Simulation summary

| crystal | symmetry | case | method | remark | net moment [μB per atom] |
|---|---|---|---|---|---|
| HfZrVSe₆ | R3 | - | r²SCAN+D3(BJ) | doubtful: the cells may be in different spin or electronic states, so their differences needn't come from the stated change | 0.12 |
| Fe6Co | - | (11-20) film, about 10 Å thick ({321} on the underlying cubic axes) | PBEsol | - | 2.39 |
| CrSiTe₃ (chromium silicon telluride) | R3̄ | atomically thin sheet, 1 layer | rSCAN | - | 0.60 |
| Hf2WTiO8 | Immm | (001) surface, 10.1 Å film | r2SCAN | doubtful | 0.17 |
| LaFeIrSi2 | I-4m2 | (100) surface, 6.1 Å film | r2SCAN | - | 0.51 |
| GdScCu₈Ga₂ | P4̄m2 | - | BEEF-vdW | - | 0.59 |
| CoPtNiAl | R3m | - | LDA | - | 0.36 |
| Mn₄Co₄Si₃Ge | Pm | - | PBEsol | - | 1.11 |
| FeMn₂CoNi₈ | P3̄1m | - | PBEsol+SOC | - | 1.26 |
| TiMnFeCo | F4̄3m | (110) surface plane, 8.1 Å film | PBEsol | doubtful | 0.77 |
| TiIr2RhAl4 | R-3m | - | HISS | not the ground state | 0.21 |
| Mn₆CN₂ | P3̄1m | - | PBEsol | - | 1.17 |
| Mn₃Ga₂Al₂ | - | (100) thin film, about 8 Å thick (on the ordered crystal's own axes) | LDA | - | 1.10 |
| Ca2FeN2 | C2/m | - | PBEsol | not the ground state | 0.39 |
| VNb₂TaO₈ | Imm2 | (010) surface plane, 6.8 Å film | PBEsol | not the ground state | 0.18 |
| CuB₂C₈N₈ (copper(II) tetracyanoborate) | C2/m | atomically thin sheet, 1 layer | r²SCAN+D3(BJ) | - | 0.05 |
| GdSi (gadolinium monosilicide) | Pnma | (010) surface plane, 7.7 Å film | HSE06 | - | 3.77 |
| Co₈Si | I4/mmm | - | r²SCAN+rVV10 | - | 1.54 |
| FeAl (iron monoaluminide) | Imma | (001) surface plane, 12.3 Å film | PBEsol | - | 0.90 |
| MgMnTe₂ | P4̄m2 | - | LDA | not the ground state | 1.25 |
| Fe₉AlGa₂ | Immm | - | LDA | - | 1.40 |
| ScFe₄As₂ | P4₂/mnm | - | MGGAC | - | 1.39 |
| MnFeCoNi | P3m1 | (112̄0) surface plane, 4.9 Å film | PBEsol | doubtful: the cells may differ in a second way, such as a distortion that only some of them made, so their differences needn't come from the stated change | 1.71 |
| GdCr2Si2 | I4/mmm | - | rev-vdW-DF2+U | - | 1.60 |